Calculated properties

Q: What does r2SCAN+D3(BJ) give for RbHS (P21/m)?
A: The calculated lowest direct band-gap energy E_dir is 3.741 eV.

Task: estimate the PBEsol result for a MgSbSe₂I(100) slab (C2/m, no. 12) (thickness t = 13.2 Å).
Answer: electron affinity χ 4.56 eV

Task: estimate the HSE06 result for Y₇Pt₂Se₂ (Imm2, no. 44).
Answer: calculated band gap 0.00 eV

Task: estimate the HSE12 result for Y3AlO6 (Cmc21).
Answer: calculated max. energy gap near EF 6.603 eV and calculated energy of the lowest unoccupied state relative to the highest occupied state 6.603 eV

Task: estimate the r²SCAN result for RbAg3Se2 (C2/m).
Answer: calculated band gap 0.36 eV

Task: estimate the MS0 result for a Ru₃Co(0001) slab (P6₃/mmc, no. 194) (thickness t = 4.2 Å).
Answer: calculated band gap 0.00 eV

Task: estimate the LDA result for a KPbP(112̄0) slab (P6₃mc, no. 186) (thickness t = 8.3 Å).
Answer: valence band maximum below the vacuum level 3.36 eV

Task: estimate the HSE06 result for Sc₂Rh₅ZnB₂ (P4/mbm, no. 127).
Answer: D(E) averaged from about 0.4 eV below to about 0.4 eV above EF 0.260 states/eV per atom